First-principles data

Task: estimate the a mean-field microkinetic model on optB88-vdW//rev-vdW-DF2 (worse than guessing on published processes) result for Ir-on-Ir(111) thermal ALD (precursor: Ir(acac)(CO)2, first co-reactant: O2, second co-reactant: CH3OH) (doses: 10 Pa for 2 s then 100 Pa for 10 s then 100 Pa for 10 s, with 5 s purges, acac: acetylacetonate) (remark: this model missed its lab check; the model has no sink for the precursor's carbon, so any that stays limits growth; unlimited, CVD-like growth from an endless supply of gas, with solid C favoured; the outcome rests on a by-product's vapour pressure, which is very unsure).
Answer: net Ir growth per cycle (400 °C) 6.2 atoms/nm²